Calculated properties

- CdAgI$_3$ (Cc), element: Ag: r²SCAN, harmonic single-axis r.m.s. atomic displacement √⟨u²⟩ of Ag at T = 298 K (r2SCAN meta-GGA) 0.252 Å